First-principles data

We ran binary-encounter-Bethe (BEB) theory on G0W0 levels//ωB97X-D3(BJ) on gaseous ClF4 (name: chlorine tetrafluoride) (remark: not checked against measurements) and found that its electron-impact TICS at 200 eV is 7.25 Å², its electron-impact TICS at 500 eV is 4.80 Å² and its electron-impact TICS at 1000 eV is 3.05 Å².
We ran rev-vdW-DF2 on the reaction Ti(CH3)2Cp2(g) + 11 AlH3(N(CH3)3)(g) → Al3Ti(s) + AlCp(g) + 7 AlH2(CH3)(g) + 11 N(CH3)3(g) + 9/2 H2(g) (remark: this method missed its lab check, putting depositions too far uphill) and found that its electronic contribution to the reaction energy is 4.96 eV, its ΔG at 200 °C with each gas at 1 bar is -4.00 eV, its ΔG at 300 °C with each gas at 1 bar is -5.79 eV and its ΔG at 400 °C with each gas at 1 bar is -7.57 eV.
We ran r2SCAN+rVV10 on one N2 molecule in amorphous GeSe2 (at one cell's bottleneck, centred 2.51 Å from the nearest atom of the undisturbed glass, closest contact N to Se 3.03 Å, at the transition state) (remark: a learned potential made the glass; the top is approximate, as no saddle converged) and found that its net charge of the molecule from Bader analysis is -0.07 e, its intramolecular bond distance is 1.113 Å, its maximum displacement magnitude among the glass matrix atoms is 0.78 Å and its glass deformation energy E_def is 0.38 eV.
When interstitial Mo in 4H-SiC in P63mc (4H polytype, charge +3, spin 3/2, about C3v symmetry, nucleus: C with 4 Si at 1.76 to 1.89 Å, 4.02 Å from the atom with the most spin, mean of 3 alike) is calculated with HSE06 (remark: the ground state is unsure), the A_iso(¹³C) is 3.40 MHz, the ¹³C anisotropic hyperfine parameter b (A∥ = a + 2b) is 1.01 MHz, the ∫(ρ↑ − ρ↓) dV over the atom's Voronoi cell is 0.024 electrons, the N_s↑ − N_s↓ in the atom's PAW sphere is 0.002 electrons and the site-projected net spin of p character (PAW sphere) is 0.014 electrons.
When the etch step *AlF2 + HCl(g) → *AlF2-Cl + H (on 1 O) (HCl splitting its H-Cl bond) on fluorinated α-Al2O3(0001) with 5.1 terminal and 5.1 bridging F per nm² (1.37 nm² cell) is calculated with rev-vdW-DF2//r2SCAN+rVV10 (remark: not checked against measurements), the adsorption energy E_ads before reaction (negative = exothermic) is -0.38 eV and the ΔE_rxn from isolated reactants to product is -0.24 eV.
We ran HSE06 on r2SCAN geometries on CdTe:Sb (F-43m, N_Sb = 4.5×10²⁰ cm⁻³, 3.12% of Te sites) (periodic array of neutral dopants, at the undoped r2SCAN+rVV10 lattice, no spin-orbit coupling) (remark: not checked against measurements) and found that its energy of the lowest VBM-derived level in the doped crystal relative to the undoped VBM is -0.357 eV, its spectral weight of the lowest sublevel of the split valence band edge is 17 %, its shift caused by doping in the second lowest of the levels split from the top of the valence band is 0.167 eV and its spectral weight of the second-lowest VBM-derived level is 82 %.
When a Zn atom (bonded to 3 O; 3.89 Å from the defect) at an O vacancy holding one H (charge -1; as H on metal; the missing O was bonded to 1 Ga and 2 Zn; nearest metals Zn at 1.2 Å, Zn at 1.8 Å, Ga at 1.9 Å, Zn at 3.3 Å and Ga at 3.8 Å) in low-density a-InGaZnO4 (ρ = 5.53 g/cm³) is calculated with HSE06 on r2SCAN geometries (remark: such values missed their lab check; a learned potential made the glass; it may ionize in a larger cell; metals trap two of the electrons, and in HSE06 such forms are almost never as stable as charge +1), the zinc-67 quadrupolar coupling C_Q is 55.3 MHz.
We ran PBEsol on the band of the O-H stretch of hydrogen-bonded OH bonded to Si (the 2nd highest in wavenumber of 3 such; one mode per cell) at the reacting site after the step O-H* + SiMe3(OMe) → O-SiMe2(OMe)* + CH4 on amorphous SiO2 with 4.1 OH per nm² (1.5 nm² cell) (remark: not checked against measurements; one small patch, and a learned potential made the glass; the product may have lower forms; rough, from few k-points) and found that its infrared intensity per cell, sum of the two in-plane polarizations is 1800 km/mol.
We ran rev-vdW-DF2 on the dissociation step *CH3OH → *CH3 + *OH on Cl/Ru(0001) with 5.9 Cl atoms per nm² already on the surface (1.02 nm² cell) (remark: this method missed its lab check on clean surfaces' barriers) and found that its forward activation barrier from the adsorbed reactant is 2.03 eV, its E_a of the reverse step, with the products adsorbed apart as the reference is 2.05 eV, its transition-state energy relative to the gas-phase reactant is 1.14 eV and its transition-state energy relative to that on the clean surface, both referenced to the gas phase is 0.21 eV.
When the etch step (*Si)2SiI2 → the surface without it + SiI2(g) (SiI2 leaving; once the site has reacted with 1 HI) on Si(111), with one H on each top Si atom (1.15 nm² cell) is calculated with HSE06-D3(BJ)//r2SCAN+rVV10 (remark: r2SCAN+rVV10 missed its lab check on barriers; the product is barely a minimum; the saddle may be that of another motion), the E_a,rev (from adsorbed products) is 0.03 eV.
When the ligand transfer F* + TiCl4 → Cl* + TiFCl3, which hands Cl to a top Ga atom (originally bonded to 6 F) on GaF3(01-12) (6-fold coordinated site) (2.01 nm² cell) is calculated with ωB97M-V//r2SCAN+rVV10 (remark: not checked against measurements), the E_ads before reaction (negative = bound) is -1.57 eV, the energy change of reaction, separated reactants to products after desorption is -0.32 eV, the energy change from the separated reactants to the products as adsorbed, desorption not included is -0.91 eV, the desorption energy of the product molecule is 0.59 eV and the reaction energy ΔE = E(separated products) − E(separated reactants), lowest-energy surface structure found is -0.50 eV.
When a ferroelectric Pca2_1 ZrO2(111) film sandwiched between Ru(0001) electrodes under short-circuit conditions (6 cation planes thick, hcp Ru strained to fit the film, abrupt single-domain model, polarization counted from cubic fluorite, with 1/2 F added for each outermost cation at its top interface, polarized away from the top interface) is calculated with HSE06 band edges on the r2SCAN+rVV10 line-up (remark: this method missed its lab check), the n-type SBH (polarization away from the interface) is 2.10 eV, the electron barrier height for polarization directed toward the interface is 2.31 eV, the Φ_p (P pointing away from the interface) is 3.46 eV and the hole injection barrier at the electrode to which the polarization points is 3.24 eV.
We ran RPBE on an isolated Ag adatom on Ir(100) (remark: the same calculation in r2SCAN+rVV10 missed its lab check on barriers) and found that its hopping diffusion barrier E_hop along the lowest-barrier direction is 0.377 eV.
When the Al–Y complex (AlSi–YZr) in zircon-type ZrSiO4 (charge -1, spin 1/2, about Cs symmetry, nucleus: O with 1 Al at 1.80 Å, 1 Zr at 2.28 Å and 1 Y at 2.30 Å, with the most spin) is calculated with r2SCAN on HSE06 geometries (remark: in a test radical the isotropic part was over 25% off the all-electron value), the isotropic ¹⁷O hyperfine constant A_iso is -85.2 MHz and the ¹⁷O dipolar hyperfine coupling T (A∥ = a_iso + 2T) is -112 MHz.
We ran r2SCAN+rVV10 on one B atom on free-standing pristine monolayer 1H-WS2 (at the transition state for passing through) (remark: bonds of the sheet break open) and found that its harmonic frequency of the adsorbate's highest mode (frozen substrate) is 821 cm-1, its harmonic frequency of the adsorbate's 2nd highest mode (frozen substrate) is 684 cm-1 and its 3rd highest harmonic vibrational frequency of the guest (sheet fixed) is 424 cm-1.
We ran r²SCAN on an In atom (bonded to 6 O; 3.47 Å from the defect) at an O vacancy holding two H (charge +2; as one H on metal and a hydroxyl; the missing O was bonded to 1 In and 2 Ga; nearest metals Ga at 1.8 Å, Ga at 2.0 Å, In at 2.6 Å, In at 3.3 Å and In at 3.3 Å) in indium gallium oxide (amorphous, 2 In per 1 Ga) (remark: not checked against measurements; a learned potential made the glass; includes a lasting rearrangement of the glass; without the cell's charged background, about 0.2 eV higher per unit of positive charge; with the core hole its sign may differ) and found that its ΔE_B(In 1s, initial state) with respect to the pristine-film In average is 0.06 eV and its In 1s binding energy shift in the initial-state approximation, relative to the same atom without the defect is 0.17 eV.